{"compound": "diamond cubic Si", "system": "Sc at an interstitial site, defect charge +1, total spin 1, approximate point group C3v", "method": "r²SCAN on HSE06 geometries", "remark": "the ground state is unsure", "net unpaired spin on all scandium atoms combined [electrons]": 0.51, "net unpaired spin on all silicon atoms combined [electrons]": 1.49}